DFT results

formula & symmetry & method & remark & energy of mixing from CrRh and CrIr in the P4/mmm structure [meV/atom] \\
\hline
intermetallic Cr2IrRh & P4/mmm, #123 & HSE06 & doubtful: the cell and its end members may not have kept one structure & -7.804 \\